Computed values

| Formula | Symmetry | Theory | B_0 [GPa] |
|---|---|---|---|
| trigonal BiGaSO6 | P312 | GGA-PBEsol | 165 |
| YTiPd6 | Pmm2 | GGA-PBEsol | 166 |
| cubic CaInBr6 | Fm-3m | PET-MAD-S 1.6 (machine-learned potential) | 22 |
| Fe5Co4Pt | P4/mmm | MACE-MPA-0 (machine-learned potential) | 206 |